Computed values

Task: estimate the PET-OMAD-S (machine-learned potential) result for Ga5P2As2Sb [R3m, rhombohedral] (+1.5% biaxial strain in the (0001) plane).
Answer: energy relative to the unstrained cell 4.392 meV/atom and mean in-plane stress, positive in tension 2.002 GPa

Task: estimate the r2SCAN result for TiSiO4 [F-43m, cubic] (+3.6% shear strain between [110] and [001]) (remark: doubtful: it includes the strain energy of another functional's geometry).
Answer: energy relative to the unstrained cell 3.220 meV/atom

Task: estimate the PBE result for Pb2BiTaO6 [R-3, rhombohedral] (-2% uniaxial strain along [11-20]).
Answer: energy relative to the unstrained cell 1.993 meV/atom and uniaxial stress, positive in tension -1.900 GPa

Q: What does PET-OMat-S (machine-learned potential) give for SmLaSb2Te2 [P4mm] (-0.75% biaxial strain in the (100) plane)?
A: The energy relative to the unstrained cell is 0.980 meV/atom and the mean in-plane stress, positive in tension is -0.693 GPa.